When hole carriers in Cu3AsO4 (space group I-42m) is calculated with r2SCAN with spin–orbit coupling (remark: The undoped crystal's own electrons and holes change the coefficient by 10 μV/K or more up to 10²¹ per cm³ at 300 K, up to 10²¹ at 600 K and up to 10²¹ at 900 K, and the second set's often at heavier doping and lower temperature too. Those values, of which some even have their sign reversed, hang on the overlap, and on giving electrons and holes the same relaxation time. r2SCAN can close a real gap. HSE06 gives these bands a gap of 0.39 eV), the absolute Seebeck coefficient S(T = 600 K) at doping level N = 1e+18 cm⁻³ is -49 μV/K, the absolute Seebeck coefficient S(T = 600 K) at doping level N = 1e+19 cm⁻³ is -49 μV/K, the absolute Seebeck coefficient S(T = 600 K) at doping level N = 1e+20 cm⁻³ is -48 μV/K and the absolute Seebeck coefficient S(T = 600 K) at doping level N = 1e+21 cm⁻³ is -32 μV/K. When La2Ti3O9 (space group P-1) is calculated with r2SCAN, the ε_s is 27.3. Experimentally, La0.6667TiO3 (alloy, perovskite) has a static permittivity of 130 (ceramic, at 1 MHz, approximate value). We ran r2SCAN on Hg-1223 (Ba2Ca2Cu3HgO8) and found that its vibrational free energy at 50 K is 49 meV atom⁻¹, its vibrational free energy at 100 K is 46 meV atom⁻¹, its vibrational free energy at 200 K is 33 meV atom⁻¹, its vibrational free energy at 298 K is 10 meV atom⁻¹, its vibrational free energy at 600 K is -99 meV atom⁻¹ and its vibrational free energy at 1000 K is -300 meV atom⁻¹. When h-BN-type MgO is calculated with r2SCAN, the position of the strongest infrared absorption band is 506 1/cm, the absolute infrared intensity of the most intense band is 640 km/mol, the total intensity of the IR-active modes is 1049 km/mol and the highest longitudinal-optic (LO) polar mode frequency is 718 1/cm. Experimentally, MgO (Fm-3m) has a zone-centre LO phonon of 21.52 THz.